r²SCAN run on tetragonal Pt2CoMo (P4/mmm) finished: bulk modulus B0 = 255 GPa